Calculated properties

formula  space group  case  theory  remark  result
Rh$_{6}$Al$_{6}$SiGe$_{2}$  R$\bar{3}$  -  r2SCAN+D3(BJ)-ATM  doubtful: it includes the strain energy of another functional's geometry  energy of mixing from Rh2Al2Si and Rh2Al2Ge in the P-3m1 structure 0.824 meV/atom
Sn$_{2}$Ge$_{2}$STe$_{3}$  Pm  Ge$_{\mathrm{Sn}}$ (q = 0) (2-fold site), 32-site supercell  DFT-HSE06  -  calculated widest gap near the Fermi level 0.837 eV; calculated gap between filled and empty levels 0.837 eV
Ti2AlC MAX phase  P63/mmc  Zn substituting for Ti, 1 in 16  vdW-DF-cx  -  density of states within about 0.4 eV of the Fermi level 0.483 states/eV per atom
Y3Ni2Au2  P-1  -  MACE-MPA-0 (machine-learned potential)  -  volume 21.5 Å³/atom
VSnS$_{4}$  Imma  -  DFT-HSE06  -  magnetic moment 0.17 μB/atom
Ge$_{2}$PtS$_{2}$Te$_{2}$  C2/m  -  DFT-r2SCAN  -  calculated smallest direct gap 0.710 eV
In$_{2}$Ga$_{4}$Te$_{5}$Se  -  V$_{\mathrm{Te}}$ (q = 0) (site 5 of 5) in a sheet, 36-site supercell  DFT-PBEsol  doubtful  electron affinity 3.78 eV
MgCoGe  P4/nmm  (100) surface, 5.8 Å film  DFT-PBEsol  -  density of states within about 0.2 eV of the Fermi level 0.907 states/eV per atom